Relaxed structures from a DFT study of the etch step (*O)SiF3 + HF(g) + H2O(g) → *OH + H2O(g) + SiF4(g) (HF breaking the last Si-O back bond, with H2O as the proton's relay; once the site has reacted with 2 HF) on α-cristobalite SiO2(101) with 4.9 NH2 per nm²

They can include metastable forms, forms that only their symmetry keeps from distorting, and reference structures, such as a clean host or a free molecule. Many lattices were held, and may come from another functional. Learned potentials proposed many of the starting structures, and made any amorphous part.

A slab (4 F, 27 H, 7 N, 57 O and 32 Si atoms), relaxed in r2SCAN+rVV10 with the first 40 atoms held:
127
Lattice="12.8567 0 0 -2.0524 12.6918 0 0 0 25" pbc="T T F"
H 7.08 2.814 6
H 3.353 5.987 6
H -0.375 9.16 6
H 8.755 12.333 6
H 1.73 0.184 6.474
H 10.859 3.357 6.474
H 7.132 6.53 6.474
H 3.405 9.703 6.474
O 5.86 1.102 7.332
O 2.133 4.275 7.332
O 11.262 7.448 7.332
O 7.535 10.621 7.332
Si 6.589 2.542 7.355
Si 2.862 5.715 7.355
Si -0.866 8.888 7.355
Si 8.264 12.061 7.355
Si 2.254 0.295 7.843
O 9.267 0.518 7.774
Si 11.383 3.467 7.843
O 5.539 3.691 7.774
Si 7.656 6.64 7.843
O 1.812 6.864 7.774
Si 3.929 9.813 7.843
O 10.941 10.037 7.774
O 0 2.816 7.898
O 9.129 5.989 7.898
O 5.402 9.162 7.898
O 1.675 12.335 7.898
Si 5.232 0.017 8.345
O 2.383 1.84 8.29
Si 1.505 3.19 8.345
O 11.512 5.013 8.29
Si 10.634 6.363 8.345
O 7.785 8.186 8.29
Si 6.907 9.536 8.345
O 4.058 11.358 8.29
O 7.806 2.577 8.414
O 4.078 5.75 8.414
O 0.351 8.923 8.414
O 9.481 12.096 8.414
Si 9.1 1.717 8.847
Si 1.651 8.067 8.848
O 10.408 2.67 8.871
Si 5.38 4.894 8.85
O 6.685 5.844 8.867
O 2.956 9.017 8.866
Si 10.779 11.235 8.851
O -0.778 12.197 8.867
O 5.266 0.647 9.828
O 1.533 3.868 9.815
O 10.669 7.008 9.82
O 6.93 10.194 9.817
O 8.884 1.132 10.344
O 1.452 7.474 10.338
O 10.591 10.631 10.338
O 5.2 4.317 10.354
Si 4.695 0.362 11.308
O 0.322 2.14 11.332
Si 0.991 3.602 11.303
Si 10.108 6.781 11.31
O 5.778 8.339 11.262
Si 6.34 9.864 11.287
O 1.873 11.632 11.312
O 9.381 5.336 11.367
O 3.589 1.52 11.66
O 9.058 7.947 11.677
O 5.083 10.757 11.716
O 11.077 0.678 11.755
Si 9.593 1.298 11.777
Si 5.815 4.44 11.847
O -0.088 4.717 11.75
Si 2.085 7.657 11.818
Si -1.667 10.776 11.836
O 7.299 3.82 11.933
O 3.56 7.004 11.876
H 5.02 11.706 11.92
O -0.211 10.096 11.952
O -1.508 12.335 12.241
O 5.929 0.436 12.338
Si 12.562 1.014 12.313
O 9.669 2.837 12.261
O 2.231 3.685 12.349
O 11.354 6.843 12.343
Si 5.077 7.366 12.344
O 2.185 9.198 12.264
O 7.572 10.007 12.339
Si 8.812 4.213 12.381
O 5.881 5.958 12.378
Si 1.294 10.556 12.376
Si 3.488 2.74 12.696
O 4.837 3.594 12.835
Si -0.227 5.955 12.792
O 1.111 6.853 12.845
Si 8.85 9.113 12.798
O 8.751 0.428 12.869
O 10.179 10.041 12.866
H 5.708 0.525 13.326
N -0.169 1.591 13.912
N 5.227 8.083 13.887
N 1.271 11.259 13.917
N 9.025 4.803 13.968
H 4.956 9.059 13.956
H 12.432 2.548 14.118
H 8.817 5.785 14.135
H 2.404 1.365 14.224
N 3.188 2.021 14.29
N 8.582 8.394 14.323
H 2.064 11.798 14.265
N -0.468 5.311 14.38
Si 6.831 12.573 14.353
H 11.45 4.913 14.458
H 7.595 8.237 14.521
H 4.114 1.421 14.593
F 5.803 11.428 14.643
F 5.19 0.646 14.707
H 12.396 0.98 14.663
H 8.669 4.241 14.731
H 4.85 7.575 14.676
H 0.838 10.746 14.672
F 8.276 12.011 14.655
H 2.894 2.739 14.972
H -0.416 6.041 15.086
H 9.023 8.836 15.118
H 1.076 4.444 15.151
F 8.654 1.037 15.396
O 1.859 4.14 15.665
H 1.583 4.171 16.585

A slab (4 F, 27 H, 7 N, 57 O and 32 Si atoms), relaxed in r2SCAN+rVV10 with the first 40 atoms held:
127
Lattice="12.8567 0 0 -2.0524 12.6918 0 0 0 25" pbc="T T F"
H 7.08 2.814 6
H 3.353 5.987 6
H -0.375 9.16 6
H 8.755 12.333 6
H 1.73 0.184 6.474
H 10.859 3.357 6.474
H 7.132 6.53 6.474
H 3.405 9.703 6.474
O 5.86 1.102 7.332
O 2.133 4.275 7.332
O 11.262 7.448 7.332
O 7.535 10.621 7.332
Si 6.589 2.542 7.355
Si 2.862 5.715 7.355
Si -0.866 8.888 7.355
Si 8.264 12.061 7.355
Si 2.254 0.295 7.843
O 9.267 0.518 7.774
Si 11.383 3.467 7.843
O 5.539 3.691 7.774
Si 7.656 6.64 7.843
O 1.812 6.864 7.774
Si 3.929 9.813 7.843
O 10.941 10.037 7.774
O 0 2.816 7.898
O 9.129 5.989 7.898
O 5.402 9.162 7.898
O 1.675 12.335 7.898
Si 5.232 0.017 8.345
O 2.383 1.84 8.29
Si 1.505 3.19 8.345
O 11.512 5.013 8.29
Si 10.634 6.363 8.345
O 7.785 8.186 8.29
Si 6.907 9.536 8.345
O 4.058 11.358 8.29
O 7.806 2.577 8.414
O 4.078 5.75 8.414
O 0.351 8.923 8.414
O 9.481 12.096 8.414
Si 9.101 1.718 8.847
Si 1.651 8.064 8.847
Si 10.776 11.241 8.845
O 10.409 2.67 8.87
Si 5.377 4.891 8.853
O 6.683 5.844 8.865
O 2.951 9.024 8.869
O -0.77 12.187 8.871
O 5.255 0.648 9.828
O 1.578 3.851 9.812
O 10.678 7.007 9.822
O 6.922 10.178 9.824
O 8.898 1.125 10.344
O 5.187 4.301 10.344
O 1.451 7.49 10.345
O 10.549 10.68 10.345
Si 4.693 0.434 11.319
O 0.386 2.123 11.342
Si 1.045 3.599 11.308
O 9.367 5.314 11.325
Si 10.112 6.749 11.309
O 5.759 8.339 11.3
Si 6.337 9.853 11.299
O 1.87 11.681 11.374
O 11.111 0.692 11.741
O 3.604 1.57 11.685
O -0.049 4.734 11.658
O 9.072 7.926 11.68
O 5.093 10.771 11.722
Si 9.619 1.297 11.771
Si 5.809 4.399 11.838
Si 2.075 7.606 11.832
Si -1.719 10.803 11.838
O 7.301 3.784 11.877
O 3.561 7.002 11.89
O -0.241 10.13 11.886
H 5.067 11.733 11.858
O 5.962 0.474 12.315
Si 12.577 1.054 12.347
O 9.668 2.831 12.267
O 5.9 5.93 12.344
O 2.156 9.172 12.293
O 7.583 9.994 12.336
Si 1.273 10.505 12.266
O -1.521 12.331 12.346
O 2.25 3.699 12.377
Si 8.795 4.202 12.353
O 11.337 6.773 12.365
Si 5.087 7.328 12.367
Si 3.479 2.736 12.831
O 4.867 3.568 12.848
Si -0.233 5.883 12.798
Si 8.846 9.084 12.801
O 8.798 0.398 12.864
O 1.098 6.816 12.853
O 10.184 10.012 12.871
H 5.759 0.287 13.274
N -0.229 1.698 13.919
N 8.966 4.823 13.931
N 5.233 7.959 13.946
H -0.378 2.697 14.046
N 1.238 11.119 13.96
H 8.729 5.8 14.085
H 0.376 11.637 14.133
H 4.743 8.825 14.166
H 2.103 11.815 14.241
N -0.495 5.168 14.318
N 8.552 8.383 14.324
Si 6.945 12.554 14.342
N 3.152 2.162 14.384
H 7.563 8.286 14.544
H 2.19 1.932 14.602
H 11.393 5.087 14.607
H 1.318 10.363 14.644
F 8.421 12.064 14.618
H 12.215 1.177 14.68
H 8.638 4.259 14.703
H 5.037 7.291 14.683
F 5.979 11.368 14.678
F 3.131 12.535 14.654
H 3.82 1.56 14.849
H 0.115 5.389 15.09
H 9.064 8.732 15.121
H 3.577 10.972 15.312
F 8.728 1.005 15.391
O 3.406 10.03 15.524
H 3.889 9.868 16.339

A slab (3 F, 24 H, 7 N, 56 O and 32 Si atoms), relaxed in r2SCAN+rVV10 with the first 40 atoms held:
122
Lattice="12.8567 0 0 -2.0524 12.6918 0 0 0 25" pbc="T T F"
H 7.08 2.814 6
H 3.353 5.987 6
H -0.375 9.16 6
H 8.755 12.333 6
H 1.73 0.184 6.474
H 10.859 3.357 6.474
H 7.132 6.53 6.474
H 3.405 9.703 6.474
O 5.86 1.102 7.332
O 2.133 4.275 7.332
O 11.262 7.448 7.332
O 7.535 10.621 7.332
Si 6.589 2.542 7.355
Si 2.862 5.715 7.355
Si -0.866 8.888 7.355
Si 8.264 12.061 7.355
Si 2.254 0.295 7.843
O 9.267 0.518 7.774
Si 11.383 3.467 7.843
O 5.539 3.691 7.774
Si 7.656 6.64 7.843
O 1.812 6.864 7.774
Si 3.929 9.813 7.843
O 10.941 10.037 7.774
O 0 2.816 7.898
O 9.129 5.989 7.898
O 5.402 9.162 7.898
O 1.675 12.335 7.898
Si 5.232 0.017 8.345
O 2.383 1.84 8.29
Si 1.505 3.19 8.345
O 11.512 5.013 8.29
Si 10.634 6.363 8.345
O 7.785 8.186 8.29
Si 6.907 9.536 8.345
O 4.058 11.358 8.29
O 7.806 2.577 8.414
O 4.078 5.75 8.414
O 0.351 8.923 8.414
O 9.481 12.096 8.414
Si 9.103 1.721 8.841
Si 1.648 8.065 8.848
O 10.409 2.673 8.871
Si 5.376 4.893 8.852
O 6.684 5.842 8.867
O 2.955 9.016 8.867
Si 10.78 11.238 8.854
O -0.775 12.194 8.865
O 5.281 0.633 9.842
O 1.544 3.845 9.816
O 10.679 7.003 9.821
O 6.924 10.164 9.832
O 8.894 1.143 10.339
O 5.168 4.317 10.347
O 1.428 7.485 10.339
O 10.581 10.675 10.357
Si 4.537 0.375 11.248
O 1.682 11.656 11.181
O 0.209 2.176 11.324
Si 0.954 3.612 11.293
O 9.278 5.376 11.324
Si 10.071 6.788 11.295
O 5.698 8.321 11.268
Si 6.305 9.826 11.288
O 3.499 1.591 11.521
O -0.092 4.791 11.638
O 9.062 8 11.622
O 5.063 10.769 11.694
Si 9.534 1.357 11.798
Si 2.016 7.65 11.836
H 5.13 11.724 11.814
O 10.988 0.685 11.899
O 7.238 3.803 11.927
Si 5.741 4.405 11.857
O 3.49 7.004 11.924
Si -1.73 10.837 11.873
O -0.281 10.146 12.036
O 9.627 2.903 12.254
O 2.121 9.207 12.267
Si 1.259 10.575 12.317
O -1.574 12.392 12.302
Si 12.495 1.084 12.371
O 2.156 3.653 12.375
Si 8.734 4.262 12.363
O 5.803 5.926 12.401
O 11.268 6.795 12.381
Si 5.018 7.341 12.361
O 7.497 9.949 12.378
O 5.643 0.334 12.453
Si 3.406 2.678 12.733
O 8.552 0.558 12.836
O 4.778 3.535 12.822
Si -0.285 5.921 12.793
Si 8.816 9.105 12.791
O 1.033 6.866 12.862
O 10.1 10.094 12.881
H 3.28 12.426 13.16
N 1.607 11.318 13.817
N -0.214 1.741 13.937
N 8.908 4.889 13.939
N 5.189 8.071 13.901
H 4.893 9.039 13.964
H 1.199 12.228 14.029
H -0.388 2.738 14.052
H 8.728 5.883 14.068
N 3.138 1.895 14.225
Si 8.077 0.669 14.343
N -0.544 5.183 14.307
N 8.57 8.33 14.29
H 2.163 1.84 14.506
H 11.339 5.076 14.573
H 7.601 8.262 14.582
H 1.648 10.745 14.648
H 12.24 1.231 14.711
F 7.351 2.028 14.666
H 8.489 4.362 14.694
H 4.831 7.558 14.696
F 5.064 12.182 14.737
H 3.733 2.141 15.002
H 0.026 5.458 15.092
H 9.175 8.558 15.064
F 9.308 0.6 15.327

A slab (4 F, 27 H, 7 N, 57 O and 32 Si atoms), relaxed in r2SCAN+rVV10 with the first 40 atoms held:
127
Lattice="12.8567 0 0 -2.0524 12.6918 0 0 0 25" pbc="T T F"
H 7.08 2.814 6
H 3.353 5.987 6
H -0.375 9.16 6
H 8.755 12.333 6
H 1.73 0.184 6.474
H 10.859 3.357 6.474
H 7.132 6.53 6.474
H 3.405 9.703 6.474
O 5.86 1.102 7.332
O 2.133 4.275 7.332
O 11.262 7.448 7.332
O 7.535 10.621 7.332
Si 6.589 2.542 7.355
Si 2.862 5.715 7.355
Si -0.866 8.888 7.355
Si 8.264 12.061 7.355
Si 2.254 0.295 7.843
O 9.267 0.518 7.774
Si 11.383 3.467 7.843
O 5.539 3.691 7.774
Si 7.656 6.64 7.843
O 1.812 6.864 7.774
Si 3.929 9.813 7.843
O 10.941 10.037 7.774
O 0 2.816 7.898
O 9.129 5.989 7.898
O 5.402 9.162 7.898
O 1.675 12.335 7.898
Si 5.232 0.017 8.345
O 2.383 1.84 8.29
Si 1.505 3.19 8.345
O 11.512 5.013 8.29
Si 10.634 6.363 8.345
O 7.785 8.186 8.29
Si 6.907 9.536 8.345
O 4.058 11.358 8.29
O 7.806 2.577 8.414
O 4.078 5.75 8.414
O 0.351 8.923 8.414
O 9.481 12.096 8.414
Si 9.098 1.715 8.847
Si 1.651 8.067 8.847
O 10.407 2.669 8.871
Si 5.38 4.894 8.851
O 6.685 5.845 8.867
O 2.956 9.018 8.866
Si 10.779 11.236 8.851
O -0.776 12.197 8.866
O 5.282 0.659 9.821
O 1.52 3.837 9.83
O 10.667 7.021 9.814
O 6.936 10.195 9.816
O 8.873 1.119 10.338
O 1.457 7.482 10.342
O 10.601 10.633 10.34
O 5.198 4.321 10.355
Si 4.682 0.398 11.289
Si 1.006 3.63 11.341
Si 10.104 6.815 11.305
O 5.771 8.357 11.272
Si 6.343 9.876 11.286
O 1.873 11.662 11.292
O 9.368 5.377 11.373
O 0.326 2.182 11.468
O 3.593 1.563 11.622
O 11.066 0.66 11.73
O -0.05 4.781 11.75
O 9.061 7.99 11.665
O 5.089 10.783 11.704
Si 9.595 1.311 11.763
Si 5.815 4.446 11.849
Si 2.087 7.686 11.82
Si -1.67 10.812 11.839
O 7.304 3.836 11.925
O 3.557 7.025 11.897
H 5.063 11.735 11.886
O -0.21 10.136 11.981
O 9.679 2.86 12.196
O 2.203 9.237 12.236
O -1.508 12.371 12.226
O 5.925 0.468 12.319
O 11.355 6.89 12.329
O 7.566 10.03 12.345
Si 12.513 1.025 12.371
O 2.263 3.726 12.366
Si 8.82 4.224 12.366
O 5.878 5.968 12.376
Si 5.08 7.376 12.352
Si 1.305 10.584 12.356
Si 3.495 2.742 12.716
O 4.853 3.596 12.843
Si -0.226 6.009 12.792
Si 8.852 9.142 12.797
O 8.744 0.477 12.881
O 1.102 6.924 12.865
O 10.175 10.08 12.871
H 5.774 0.607 13.285
N 5.244 8.087 13.898
N 1.317 11.3 13.904
N 12.364 1.545 13.975
N 9.049 4.777 13.962
H 4.988 9.066 13.972
H 2.654 1.121 14.135
H 8.802 5.741 14.169
N 3.249 1.945 14.254
N 8.593 8.415 14.319
H 2.182 11.678 14.276
H 0.106 2.252 14.388
H 11.452 4.913 14.422
N -0.495 5.379 14.379
Si 6.815 12.605 14.358
H 7.61 8.24 14.515
H 0.809 10.829 14.641
F 5.74 11.498 14.634
H 12.082 0.871 14.673
H 4.415 1.382 14.651
H 8.767 4.17 14.721
H 4.871 7.581 14.689
F 8.233 11.979 14.656
F 5.339 0.821 14.821
H 2.79 2.547 14.944
H 0.686 4.273 15.118
H -0.522 6.123 15.072
H 9.026 8.863 15.115
F 8.672 1.058 15.419
O 1.25 3.593 15.584
H 0.954 3.608 16.498

A slab (3 F, 24 H, 7 N, 56 O and 32 Si atoms), relaxed in r2SCAN+rVV10 with the first 40 atoms held:
122
Lattice="12.8567 0 0 -2.0524 12.6918 0 0 0 25" pbc="T T F"
H 7.08 2.814 6
H 3.353 5.987 6
H -0.375 9.16 6
H 8.755 12.333 6
H 1.73 0.184 6.474
H 10.859 3.357 6.474
H 7.132 6.53 6.474
H 3.405 9.703 6.474
O 5.86 1.102 7.332
O 2.133 4.275 7.332
O 11.262 7.448 7.332
O 7.535 10.621 7.332
Si 6.589 2.542 7.355
Si 2.862 5.715 7.355
Si -0.866 8.888 7.355
Si 8.264 12.061 7.355
Si 2.254 0.295 7.843
O 9.267 0.518 7.774
Si 11.383 3.467 7.843
O 5.539 3.691 7.774
Si 7.656 6.64 7.843
O 1.812 6.864 7.774
Si 3.929 9.813 7.843
O 10.941 10.037 7.774
O 0 2.816 7.898
O 9.129 5.989 7.898
O 5.402 9.162 7.898
O 1.675 12.335 7.898
Si 5.232 0.017 8.345
O 2.383 1.84 8.29
Si 1.505 3.19 8.345
O 11.512 5.013 8.29
Si 10.634 6.363 8.345
O 7.785 8.186 8.29
Si 6.907 9.536 8.345
O 4.058 11.358 8.29
O 7.806 2.577 8.414
O 4.078 5.75 8.414
O 0.351 8.923 8.414
O 9.481 12.096 8.414
Si 9.099 1.719 8.842
Si 5.378 4.894 8.85
Si 1.65 8.064 8.85
O 10.408 2.668 8.873
O 6.684 5.844 8.867
O 2.954 9.019 8.867
Si 10.781 11.238 8.855
O -0.772 12.193 8.868
O 5.255 0.656 9.828
O 1.568 3.852 9.812
O 10.667 6.997 9.826
O 6.927 10.185 9.822
O 8.859 1.141 10.34
O 5.194 4.312 10.349
O 1.448 7.475 10.341
O 10.6 10.667 10.357
Si 4.663 0.402 11.306
Si 1.024 3.612 11.307
O 9.29 5.345 11.328
Si 10.082 6.76 11.306
O 5.757 8.331 11.268
Si 6.341 9.845 11.289
O 0.336 2.155 11.352
O 1.959 11.627 11.374
O 3.564 1.542 11.64
O 11.075 0.692 11.704
O -0.061 4.754 11.657
O 9.059 7.954 11.668
O 5.089 10.755 11.725
Si 9.606 1.323 11.754
Si 2.056 7.629 11.833
Si 5.772 4.42 11.855
O 3.54 6.991 11.9
Si -1.676 10.822 11.863
H 5.098 11.705 11.903
O 7.254 3.763 11.951
O -0.204 10.169 11.976
O 9.65 2.86 12.239
Si 12.532 1.065 12.342
Si 5.062 7.349 12.348
O 2.164 9.173 12.284
O 7.568 9.996 12.344
O -1.55 12.368 12.318
O 5.883 0.463 12.397
O 2.251 3.704 12.358
Si 8.768 4.22 12.363
O 5.869 5.943 12.377
O 11.301 6.766 12.368
Si 1.315 10.55 12.399
H 6.318 1.316 12.515
Si 3.45 2.69 12.788
O 4.818 3.566 12.839
Si -0.25 5.901 12.795
Si 8.856 9.108 12.797
O 8.742 0.461 12.855
O 1.075 6.836 12.855
O 10.182 10.038 12.87
N 12.481 1.699 13.904
N 8.968 4.839 13.937
N 5.229 8.07 13.89
H 4.957 9.045 13.956
N 1.341 11.249 13.951
H -0.411 2.695 14.086
H 8.76 5.822 14.095
H 2.177 11.744 14.235
H 2.719 1.054 14.268
N 3.252 1.916 14.278
N -0.496 5.179 14.319
N 8.578 8.388 14.318
Si 6.888 12.561 14.317
H 7.592 8.256 14.531
H 11.387 5.057 14.582
F 5.846 11.429 14.621
F 8.331 11.989 14.575
H 12.277 1.138 14.715
H 8.657 4.284 14.723
H 4.859 7.565 14.685
H 0.959 10.73 14.728
H 3.042 2.451 15.107
H 0.057 5.498 15.101
H 9.059 8.784 15.113
F 8.717 0.998 15.394
